Simulation summary

compound	symmetry	case	method	remark	result
WSi2	I4/mmm	Ca in solid solution, element-rich limits at μ_i = μ_i(pure element) or where a vacancy formation energy reaches zero, other compounds neglected	DFT-r2SCAN	this method missed its lab check; may not be converged with the cell's size; this route is in doubt	W-rich equilibrium activation enthalpy of diffusion via V_Si, with its most stable site as the zero of energy 2.07 eV; activation energy for Si-vacancy-mediated diffusion at equilibrium under Si-rich conditions, referenced to the most stable site 3.24 eV
TaSi2	P6_222	Ca in solid solution, element-rich limits at μ_i = μ_i(pure element) or where a vacancy formation energy reaches zero, other compounds neglected	PBEsol on r²SCAN geometries	the same calculation in r2SCAN missed its lab check	Ta-rich equilibrium activation enthalpy of diffusion via V_Si, with its most stable site as the zero of energy 2.16 eV; activation energy for Si-vacancy-mediated diffusion at equilibrium under Si-rich conditions, referenced to the most stable site 5.65 eV
IrSi	Pnma	Sb in solid solution, element-rich limits at μ_i = μ_i(pure element) or where a vacancy formation energy reaches zero, other compounds neglected	optB86b-vdW on r²SCAN geometries	the same calculation in r2SCAN missed its lab check; this route is in doubt	Ir-rich equilibrium activation enthalpy of diffusion via V_Si, with its most stable site as the zero of energy 3.20 eV; activation energy for Si-vacancy-mediated diffusion at equilibrium under Si-rich conditions, referenced to the most stable site 4.50 eV
NbSi2	P6_222	Pd in solid solution, element-rich limits at μ_i = μ_i(pure element) or where a vacancy formation energy reaches zero, other compounds neglected	RPBE on r²SCAN geometries	the same calculation in r2SCAN missed its lab check	Nb-rich equilibrium activation enthalpy of diffusion via V_Si, with its most stable site as the zero of energy 2.09 eV; activation energy for Si-vacancy-mediated diffusion at equilibrium under Si-rich conditions, referenced to the most stable site 3.63 eV
RuSi	Pm-3m	dissolved Ni, rich limits set by the pure elements or spontaneous vacancies, ignoring other compounds	PBEsol on r²SCAN geometries	the same calculation in r2SCAN missed its lab check; may not be converged with the cell's size; this route is in doubt	Ru-rich equilibrium activation enthalpy of diffusion via V_Si, with its most stable site as the zero of energy 3.14 eV; activation energy for Si-vacancy-mediated diffusion at equilibrium under Si-rich conditions, referenced to the most stable site 5.22 eV